We ran rev-vdW-DF2 on Th2S3 (Pnma) and found that its E_f is -2.08 eV/atom. Measurements on it find a formation enthalpy of -262 kcal/mol (298 K).